Relaxed structures from a DFT study of interstitial C at the threading edge (a-type) dislocation in AlN (P63mc)

They can include metastable forms and reference structures, such as a clean host or a free molecule. Learned potentials proposed many of the starting structures, and made any amorphous part.

The defect in the dipole's cell (Al340CN340), relaxed in r2SCAN:
681
Lattice="26.4386 0 -0.0002 1.6211 26.9622 -0.0001 0 0 9.9566" pbc="T T T"
Al 19.32 16.441 0
Al 20.937 19.038 0.022
Al 18.077 19.343 0.022
Al 15.093 19.525 0.003
Al 16.979 22.111 0.008
Al 18.808 24.622 0.004
Al 20.269 21.912 0.058
N 8.982 9.055 1.817
N 25.072 16.434 1.843
N 23.529 19.046 1.828
N 26.345 19.337 1.844
N 18.921 0.187 1.902
N 22.187 0.159 1.895
N 25.492 0.266 1.89
N 2.377 0.429 1.889
N 15.609 0.35 1.902
N 12.288 0.548 1.901
N 5.699 0.595 1.894
N 8.992 0.656 1.898
N 20.569 2.821 1.892
N 23.805 2.836 1.891
N 0.642 2.941 1.89
N 17.327 2.895 1.897
N 3.959 3.107 1.892
N 14.03 3.062 1.899
N 7.322 3.305 1.898
N 10.676 3.283 1.9
N 19.009 5.516 1.891
N 22.188 5.482 1.888
N 25.376 5.528 1.888
N 15.806 5.629 1.897
N 2.165 5.653 1.892
N 12.527 5.84 1.905
N 5.463 5.869 1.901
N 8.983 6.243 1.929
N 20.659 8.189 1.881
N 23.723 8.19 1.879
N 17.616 8.28 1.884
N 26.776 8.285 1.877
N 3.335 8.471 1.873
N 14.627 8.456 1.881
N 11.753 8.732 1.856
N 6.207 8.757 1.851
N 22.191 10.888 1.872
N 25.176 10.95 1.869
N 19.211 10.954 1.877
N 1.682 11.132 1.869
N 16.271 11.134 1.879
N 4.586 11.378 1.865
N 13.369 11.367 1.873
N 7.485 11.619 1.853
N 10.479 11.613 1.856
N 20.717 13.614 1.868
N 23.668 13.605 1.859
N 17.804 13.81 1.879
N 26.586 13.794 1.861
N 3.056 14.032 1.866
N 14.896 14.035 1.88
N 5.985 14.237 1.864
N 11.972 14.236 1.871
N 8.98 14.307 1.865
N 22.194 16.24 1.851
N 19.321 16.466 1.88
N 1.526 16.692 1.861
N 16.423 16.709 1.887
N 4.47 16.882 1.866
N 13.482 16.889 1.881
N 7.469 16.981 1.87
N 10.488 16.983 1.875
N 20.896 19.097 1.858
N 18.047 19.367 1.899
N 2.87 19.517 1.862
N 15.079 19.536 1.89
N 5.907 19.631 1.872
N 12.046 19.642 1.884
N 8.978 19.675 1.878
N 20.227 21.88 1.909
N 24.141 21.854 1.855
N 16.959 22.098 1.907
N 27.403 22.057 1.864
N 4.19 22.216 1.877
N 7.386 22.309 1.883
N 10.566 22.323 1.889
N 13.748 22.252 1.896
N 22.172 24.419 1.913
N 18.804 24.603 1.915
N 25.533 24.55 1.887
N 2.426 24.727 1.884
N 15.487 24.802 1.903
N 5.719 24.883 1.887
N 12.22 24.937 1.897
N 8.976 24.964 1.892
Al 22.289 20.629 1.984
Al 25.013 18.212 2.436
Al 25.839 21.087 2.413
Al 2.628 21.292 2.448
Al 23.899 23.61 2.448
Al 18.937 1.998 2.474
Al 22.187 1.968 2.47
Al 25.462 2.062 2.469
Al 2.332 2.221 2.47
Al 15.648 2.152 2.476
Al 5.669 2.398 2.471
Al 12.322 2.354 2.476
Al 8.995 2.471 2.474
Al 20.59 4.62 2.474
Al 23.79 4.634 2.472
Al 0.577 4.733 2.473
Al 17.385 4.695 2.477
Al 3.853 4.894 2.475
Al 14.13 4.856 2.48
Al 7.221 5.099 2.494
Al 10.786 5.073 2.501
Al 19.107 7.313 2.479
Al 22.191 7.278 2.476
Al 25.28 7.323 2.475
Al 1.908 7.444 2.477
Al 16.053 7.424 2.482
Al 4.903 7.632 2.479
Al 13.062 7.61 2.484
Al 7.72 7.936 2.488
Al 10.23 7.915 2.487
Al 20.683 9.979 2.477
Al 23.701 9.979 2.473
Al 17.687 10.075 2.48
Al 26.703 10.078 2.472
Al 3.217 10.268 2.471
Al 14.74 10.257 2.478
Al 6.116 10.53 2.469
Al 11.841 10.511 2.473
Al 8.98 10.754 2.469
Al 19.21 12.738 2.478
Al 22.191 12.665 2.472
Al 25.176 12.731 2.467
Al 1.671 12.927 2.466
Al 16.283 12.931 2.479
Al 4.581 13.164 2.468
Al 13.373 13.157 2.477
Al 7.498 13.369 2.473
Al 10.46 13.365 2.476
Al 20.703 15.378 2.475
Al 23.683 15.368 2.46
Al 17.803 15.602 2.481
Al 26.59 15.581 2.457
Al 3.054 15.824 2.464
Al 14.898 15.829 2.481
Al 5.994 16.011 2.47
Al 11.961 16.011 2.479
Al 8.978 16.077 2.474
Al 22.195 17.977 2.459
Al 19.406 18.26 2.472
Al 1.444 18.487 2.453
Al 16.509 18.505 2.489
Al 4.419 18.667 2.464
Al 13.532 18.676 2.481
Al 7.452 18.762 2.47
Al 10.503 18.765 2.475
Al 18.538 21.126 2.465
Al 15.304 21.316 2.477
Al 5.813 21.414 2.462
Al 12.135 21.427 2.474
Al 8.978 21.46 2.47
Al 20.435 23.636 2.48
Al 27.248 23.835 2.451
Al 17.095 23.886 2.479
Al 4.109 24 2.461
Al 13.821 24.042 2.476
Al 7.364 24.098 2.467
Al 10.59 24.114 2.472
Al 22.171 26.253 2.47
Al 25.483 26.347 2.461
Al 18.853 26.404 2.476
Al 2.371 26.516 2.464
Al 15.531 26.601 2.476
Al 5.69 26.676 2.467
Al 12.24 26.739 2.474
Al 8.976 26.764 2.47
C 22.581 20.761 4.016
N 7.69 7.842 4.34
N 10.263 7.827 4.341
N 6.12 10.5 4.349
N 8.979 10.724 4.326
N 7.506 13.349 4.348
N 23.688 15.351 4.339
N 26.609 15.551 4.345
N 22.198 17.972 4.324
N 25.06 18.158 4.315
N 1.46 18.464 4.346
N 18.935 2.017 4.386
N 22.187 1.986 4.382
N 25.463 2.087 4.378
N 15.645 2.178 4.388
N 2.333 2.251 4.38
N 5.672 2.426 4.386
N 12.315 2.382 4.392
N 8.995 2.495 4.389
N 20.592 4.632 4.378
N 23.789 4.648 4.376
N 17.388 4.708 4.382
N 0.573 4.751 4.376
N 3.847 4.916 4.381
N 14.133 4.875 4.387
N 7.233 5.129 4.391
N 10.765 5.109 4.393
N 19.113 7.31 4.371
N 22.191 7.279 4.369
N 25.275 7.323 4.367
N 1.893 7.436 4.364
N 16.068 7.414 4.371
N 4.87 7.607 4.358
N 13.093 7.583 4.364
N 20.681 9.97 4.365
N 23.702 9.971 4.362
N 17.682 10.06 4.368
N 26.707 10.065 4.36
N 3.223 10.247 4.359
N 14.735 10.235 4.368
N 11.836 10.482 4.355
N 19.2 12.721 4.364
N 22.19 12.654 4.357
N 25.185 12.715 4.353
N 1.687 12.903 4.355
N 16.267 12.906 4.369
N 4.596 13.142 4.355
N 13.359 13.134 4.365
N 10.452 13.344 4.351
N 20.696 15.364 4.354
N 17.782 15.571 4.37
N 3.069 15.802 4.353
N 14.884 15.807 4.372
N 6.003 15.996 4.355
N 11.952 15.995 4.365
N 8.979 16.064 4.359
N 19.356 18.205 4.36
N 16.497 18.484 4.382
N 4.425 18.657 4.359
N 13.528 18.664 4.376
N 7.455 18.758 4.364
N 10.502 18.76 4.37
N 18.463 21.123 4.408
N 25.922 21.083 4.354
N 2.641 21.298 4.367
N 15.294 21.32 4.393
N 5.815 21.423 4.371
N 12.134 21.434 4.382
N 8.978 21.468 4.375
N 23.896 23.624 4.374
N 20.417 23.678 4.411
N 17.087 23.912 4.4
N 27.254 23.863 4.372
N 4.111 24.025 4.374
N 7.365 24.118 4.378
N 10.59 24.131 4.382
N 13.818 24.062 4.39
N 22.169 26.269 4.39
N 18.848 26.436 4.393
N 25.482 26.372 4.379
N 2.374 26.549 4.377
N 15.526 26.63 4.392
N 5.693 26.705 4.38
N 8.978 26.788 4.383
N 12.237 26.762 4.388
Al 12.539 5.847 4.94
Al 5.448 5.877 4.935
Al 8.98 6.299 4.859
Al 8.981 8.996 4.939
Al 1.539 16.669 4.95
Al 23.583 18.976 4.945
Al 26.355 19.313 4.945
Al 24.271 21.84 4.937
Al 18.916 0.21 4.962
Al 22.188 0.18 4.956
Al 25.494 0.293 4.955
Al 15.603 0.379 4.966
Al 2.379 0.46 4.956
Al 5.7 0.62 4.957
Al 12.284 0.573 4.963
Al 8.991 0.677 4.959
Al 20.57 2.838 4.96
Al 17.326 2.915 4.961
Al 23.806 2.856 4.957
Al 0.641 2.966 4.956
Al 3.958 3.133 4.955
Al 14.029 3.086 4.96
Al 7.322 3.33 4.95
Al 10.674 3.31 4.952
Al 19.014 5.524 4.96
Al 22.188 5.492 4.959
Al 25.373 5.539 4.956
Al 15.816 5.637 4.957
Al 2.154 5.665 4.951
Al 20.66 8.186 4.963
Al 23.723 8.188 4.96
Al 17.619 8.272 4.965
Al 26.773 8.279 4.959
Al 14.633 8.439 4.965
Al 3.328 8.456 4.959
Al 6.211 8.721 4.951
Al 11.749 8.697 4.955
Al 19.205 10.941 4.967
Al 22.192 10.879 4.964
Al 25.182 10.938 4.96
Al 1.693 11.113 4.958
Al 16.26 11.112 4.967
Al 13.356 11.342 4.964
Al 4.599 11.354 4.957
Al 7.495 11.59 4.957
Al 10.466 11.583 4.959
Al 20.711 13.6 4.968
Al 23.674 13.591 4.959
Al 17.786 13.782 4.97
Al 26.603 13.77 4.955
Al 3.072 14.009 4.955
Al 14.879 14.01 4.968
Al 5.999 14.217 4.958
Al 11.958 14.214 4.965
Al 8.98 14.29 4.96
Al 22.2 16.23 4.957
Al 19.301 16.424 4.975
Al 25.09 16.398 4.953
Al 16.41 16.684 4.976
Al 4.479 16.866 4.957
Al 13.472 16.872 4.972
Al 7.472 16.971 4.961
Al 10.484 16.972 4.966
Al 20.848 18.957 5.042
Al 18.041 19.344 4.989
Al 2.869 19.507 4.956
Al 15.078 19.526 4.98
Al 5.906 19.629 4.961
Al 12.045 19.638 4.971
Al 8.977 19.674 4.965
N 21.652 20.817 4.964
Al 16.932 22.116 4.985
Al 27.431 22.076 4.955
Al 4.194 22.231 4.957
Al 7.386 22.321 4.961
Al 10.565 22.333 4.966
Al 13.743 22.264 4.973
Al 22.159 24.437 4.96
Al 18.792 24.639 4.974
Al 25.539 24.573 4.952
Al 2.429 24.758 4.954
Al 15.482 24.828 4.971
Al 5.721 24.907 4.957
Al 8.977 24.983 4.961
Al 12.217 24.956 4.965
Al 20.065 21.933 5.059
N 11.752 8.732 6.835
N 6.206 8.758 6.829
N 8.982 9.055 6.796
N 22.191 10.889 6.85
N 25.175 10.952 6.847
N 1.681 11.135 6.848
N 4.586 11.379 6.843
N 7.484 11.619 6.831
N 10.478 11.613 6.834
N 20.716 13.616 6.845
N 23.665 13.61 6.836
N 26.581 13.802 6.842
N 3.053 14.033 6.844
N 5.984 14.238 6.842
N 11.972 14.236 6.85
N 8.98 14.307 6.844
N 22.189 16.246 6.814
N 25.055 16.455 6.831
N 1.519 16.695 6.838
N 4.466 16.883 6.844
N 7.467 16.981 6.849
N 23.467 19.117 6.776
N 26.319 19.341 6.825
N 2.857 19.515 6.843
N 24.014 21.821 6.815
N 18.918 0.188 6.878
N 22.186 0.157 6.872
N 15.609 0.349 6.881
N 25.488 0.26 6.868
N 2.376 0.427 6.868
N 12.288 0.548 6.879
N 5.698 0.595 6.872
N 8.992 0.656 6.877
N 20.569 2.821 6.871
N 23.805 2.835 6.868
N 0.64 2.939 6.869
N 17.326 2.895 6.875
N 3.959 3.106 6.871
N 14.03 3.062 6.878
N 7.322 3.305 6.876
N 10.676 3.283 6.878
N 19.009 5.516 6.87
N 22.188 5.482 6.866
N 25.376 5.527 6.866
N 15.806 5.629 6.876
N 2.164 5.653 6.87
N 12.527 5.84 6.883
N 5.463 5.869 6.879
N 8.983 6.243 6.907
N 20.66 8.189 6.859
N 23.723 8.19 6.857
N 17.616 8.28 6.862
N 26.775 8.286 6.856
N 3.334 8.472 6.852
N 14.627 8.456 6.859
N 19.211 10.955 6.854
N 16.271 11.134 6.858
N 13.369 11.367 6.851
N 17.803 13.81 6.859
N 14.896 14.035 6.858
N 19.319 16.469 6.858
N 16.423 16.709 6.865
N 13.482 16.89 6.859
N 10.487 16.984 6.854
N 20.868 19.095 6.876
N 18.042 19.367 6.873
N 15.076 19.538 6.869
N 5.902 19.63 6.851
N 12.044 19.643 6.863
N 8.976 19.675 6.857
Al 22.109 20.664 6.911
N 20.232 21.879 6.943
N 16.962 22.097 6.893
N 27.376 22.05 6.86
N 4.182 22.213 6.859
N 7.383 22.308 6.863
N 10.565 22.323 6.868
N 13.748 22.252 6.877
N 22.157 24.426 6.877
N 25.518 24.534 6.865
N 18.804 24.601 6.889
N 2.421 24.723 6.863
N 15.487 24.802 6.883
N 5.717 24.881 6.866
N 12.219 24.937 6.876
N 8.975 24.964 6.87
Al 22.187 1.967 7.448
Al 25.461 2.059 7.447
Al 2.331 2.22 7.448
Al 5.668 2.398 7.45
Al 3.216 10.269 7.449
Al 6.115 10.53 7.447
Al 8.979 10.754 7.447
Al 25.173 12.734 7.446
Al 1.667 12.931 7.445
Al 4.579 13.166 7.446
Al 23.673 15.371 7.443
Al 26.578 15.594 7.439
Al 3.048 15.826 7.442
Al 5.991 16.012 7.448
Al 22.19 17.972 7.44
Al 24.963 18.247 7.417
Al 1.423 18.488 7.436
Al 4.41 18.668 7.443
Al 7.449 18.762 7.449
Al 25.784 21.079 7.412
Al 2.614 21.289 7.434
Al 5.809 21.413 7.443
Al 8.976 21.46 7.449
Al 23.861 23.609 7.414
Al 27.239 23.833 7.434
Al 4.106 23.999 7.441
Al 7.362 24.098 7.446
Al 22.168 26.259 7.445
Al 25.477 26.339 7.442
Al 2.369 26.513 7.444
Al 5.689 26.675 7.445
Al 8.976 26.764 7.449
Al 18.936 1.999 7.452
Al 15.648 2.151 7.455
Al 12.322 2.354 7.455
Al 8.995 2.471 7.452
Al 20.59 4.62 7.452
Al 23.79 4.633 7.45
Al 0.577 4.732 7.451
Al 17.384 4.695 7.455
Al 3.852 4.894 7.454
Al 14.13 4.856 7.458
Al 7.221 5.099 7.472
Al 10.786 5.073 7.479
Al 19.107 7.313 7.457
Al 22.191 7.278 7.454
Al 25.28 7.323 7.453
Al 1.907 7.444 7.455
Al 16.053 7.424 7.46
Al 4.902 7.633 7.457
Al 13.062 7.61 7.462
Al 7.719 7.936 7.467
Al 10.23 7.915 7.466
Al 20.683 9.979 7.455
Al 23.701 9.98 7.452
Al 17.687 10.075 7.458
Al 26.702 10.08 7.451
Al 14.74 10.257 7.457
Al 11.84 10.511 7.451
Al 19.211 12.738 7.457
Al 22.19 12.666 7.45
Al 16.282 12.931 7.458
Al 13.373 13.157 7.455
Al 7.497 13.37 7.451
Al 10.46 13.365 7.454
Al 20.703 15.379 7.455
Al 17.801 15.601 7.463
Al 14.898 15.83 7.46
Al 11.96 16.011 7.457
Al 8.977 16.077 7.453
Al 19.377 18.249 7.484
Al 16.504 18.506 7.468
Al 13.531 18.676 7.461
Al 10.501 18.765 7.454
Al 18.528 21.115 7.479
Al 15.305 21.316 7.461
Al 12.134 21.427 7.454
Al 20.437 23.66 7.467
Al 17.095 23.887 7.46
Al 13.821 24.043 7.456
Al 10.589 24.114 7.451
Al 18.853 26.404 7.456
Al 15.531 26.601 7.456
Al 12.24 26.738 7.452
N 19.112 7.31 9.349
N 22.191 7.279 9.347
N 25.275 7.323 9.345
N 1.893 7.436 9.342
N 16.067 7.414 9.349
N 4.87 7.607 9.336
N 13.093 7.583 9.342
N 7.689 7.842 9.318
N 10.263 7.827 9.319
N 20.68 9.969 9.343
N 23.703 9.971 9.34
N 17.682 10.06 9.346
N 26.707 10.065 9.338
N 3.221 10.249 9.337
N 14.735 10.236 9.346
N 6.119 10.501 9.327
N 11.837 10.482 9.333
N 8.979 10.724 9.305
N 22.189 12.65 9.335
N 19.198 12.718 9.342
N 25.185 12.714 9.33
N 1.682 12.91 9.333
N 16.269 12.91 9.348
N 4.593 13.144 9.333
N 13.36 13.135 9.343
N 7.505 13.35 9.326
N 10.452 13.345 9.33
N 23.682 15.342 9.318
N 20.692 15.351 9.332
N 17.794 15.582 9.35
N 26.591 15.569 9.323
N 3.059 15.807 9.332
N 5.999 15.998 9.334
N 11.954 15.996 9.343
N 8.978 16.065 9.337
N 22.189 17.915 9.28
N 24.974 18.203 9.291
N 1.419 18.473 9.327
N 4.409 18.66 9.337
N 7.45 18.759 9.343
N 10.503 18.761 9.348
N 25.769 21.085 9.337
N 2.602 21.297 9.346
N 5.805 21.422 9.35
N 23.861 23.648 9.342
N 27.235 23.86 9.348
N 18.934 2.019 9.364
N 22.189 1.989 9.359
N 25.463 2.085 9.356
N 2.332 2.249 9.358
N 15.646 2.175 9.367
N 5.672 2.426 9.365
N 12.316 2.38 9.37
N 8.995 2.494 9.368
N 20.592 4.632 9.357
N 23.79 4.648 9.354
N 17.387 4.708 9.36
N 0.573 4.75 9.354
N 3.847 4.916 9.36
N 14.134 4.874 9.365
N 7.233 5.129 9.369
N 10.765 5.108 9.371
N 14.89 15.81 9.351
N 19.4 18.228 9.353
N 16.52 18.489 9.361
N 13.537 18.666 9.355
N 18.56 21.114 9.399
N 15.321 21.32 9.374
N 12.141 21.433 9.361
N 8.977 21.468 9.354
N 20.457 23.689 9.386
N 17.102 23.906 9.378
N 4.105 24.022 9.352
N 7.363 24.117 9.356
N 10.591 24.13 9.361
N 13.823 24.059 9.368
N 22.168 26.285 9.368
N 18.853 26.427 9.373
N 25.479 26.369 9.356
N 2.371 26.544 9.355
N 15.529 26.626 9.371
N 5.692 26.703 9.359
N 8.977 26.786 9.362
N 12.239 26.76 9.366
Al 8.98 6.299 9.837
N 22.232 20.719 9.835
Al 18.916 0.213 9.942
Al 22.189 0.185 9.935
Al 25.491 0.29 9.933
Al 15.607 0.374 9.944
Al 2.377 0.457 9.934
Al 5.7 0.619 9.935
Al 12.286 0.57 9.941
Al 8.992 0.676 9.937
Al 20.57 2.839 9.938
Al 17.325 2.916 9.94
Al 23.807 2.857 9.935
Al 0.641 2.965 9.934
Al 3.957 3.132 9.933
Al 14.03 3.085 9.938
Al 7.322 3.33 9.929
Al 10.675 3.309 9.931
Al 19.014 5.524 9.938
Al 22.189 5.492 9.937
Al 25.373 5.539 9.934
Al 15.816 5.638 9.935
Al 2.154 5.665 9.929
Al 12.539 5.846 9.918
Al 5.448 5.877 9.913
Al 20.66 8.185 9.941
Al 23.723 8.188 9.939
Al 17.619 8.272 9.944
Al 26.773 8.279 9.937
Al 14.633 8.44 9.943
Al 3.328 8.457 9.937
Al 6.21 8.721 9.929
Al 11.749 8.697 9.933
Al 8.981 8.996 9.917
Al 19.204 10.94 9.946
Al 22.191 10.876 9.942
Al 25.182 10.938 9.938
Al 1.691 11.117 9.935
Al 16.261 11.114 9.945
Al 13.357 11.343 9.942
Al 4.598 11.356 9.935
Al 7.495 11.59 9.935
Al 10.466 11.584 9.938
Al 20.709 13.594 9.947
Al 23.673 13.588 9.938
Al 17.791 13.789 9.948
Al 26.595 13.78 9.931
Al 3.069 14.012 9.933
Al 14.881 14.012 9.947
Al 5.997 14.218 9.937
Al 11.958 14.215 9.944
Al 8.979 14.291 9.939
Al 22.192 16.215 9.945
Al 25.063 16.425 9.92
Al 1.526 16.675 9.929
Al 4.473 16.868 9.936
Al 7.47 16.971 9.94
Al 10.484 16.973 9.944
Al 23.462 19.02 9.949
Al 26.293 19.319 9.922
Al 2.844 19.507 9.933
Al 5.897 19.628 9.938
Al 12.05 19.638 9.95
Al 8.976 19.673 9.943
Al 27.364 22.069 9.921
Al 4.176 22.228 9.932
Al 7.382 22.32 9.938
Al 10.568 22.332 9.944
Al 22.167 24.461 9.946
Al 25.519 24.563 9.929
Al 2.42 24.751 9.932
Al 15.489 24.822 9.949
Al 5.717 24.904 9.935
Al 8.976 24.981 9.939
Al 12.22 24.954 9.944
Al 16.418 16.688 9.955
Al 13.475 16.872 9.951
Al 24.027 21.864 9.952
Al 13.756 22.261 9.951
